{"formula": "gamma-molybdenum monocarbide", "xc": "r²SCAN", "incompressibility [GPa]": 364}
{"formula": "Mn3PrC2", "sg": "#191", "xc": "PET-OMat-S (machine-learned potential)", "incompressibility [GPa]": 197}
{"formula": "MgAl2O4 (magnesium aluminate)", "sg": "#227", "case": "cell parameters taken from MgRh2O4", "xc": "PBEsol", "incompressibility [GPa]": 97, "observed": "unstrained MgAl2O4 (spinel, Fd-3m): bulk modulus 203.1 GPa"}
{"formula": "In4P3As", "sg": "P3m1", "xc": "PBEsol", "incompressibility [GPa]": 63}
{"formula": "ScInN2", "sg": "R-3m", "xc": "MACE-MPA-0+D3(BJ) (machine-learned potential)", "incompressibility [GPa]": 182}
{"formula": "W2TaN3", "sg": "P-6m2", "xc": "SevenNet-l3i5 (machine-learned potential)", "incompressibility [GPa]": 360}
{"formula": "LaLuNb2O8", "sg": "C2", "xc": "SevenNet-l3i5 (machine-learned potential)", "incompressibility [GPa]": 121}
{"formula": "cubic perovskite lead titanate", "xc": "r²SCAN", "incompressibility [GPa]": 193, "observed": "PbTiO3 (tetragonal perovskite, P4mm): bulk modulus 85.7 GPa (X-ray diffraction)"}
{"formula": "Ga3As2Sb", "sg": "#119", "xc": "PET-MAD-S 1.6 (machine-learned potential)", "incompressibility [GPa]": 58}
{"formula": "Sr2RbAsBr2", "sg": "#187", "xc": "PET-OMat-S (machine-learned potential)", "incompressibility [GPa]": 22}
{"formula": "Al3Cu5", "sg": "#187", "xc": "SevenNet-l3i5 (machine-learned potential)", "incompressibility [GPa]": 120}
{"formula": "CsI (cesium iodide)", "sg": "#221", "case": "cell parameters taken from TlI", "xc": "PBE", "incompressibility [GPa]": 32, "observed": "unstrained CsI (CsCl structure, Pm-3m): bulk modulus 11.89 GPa (ultrasonic)"}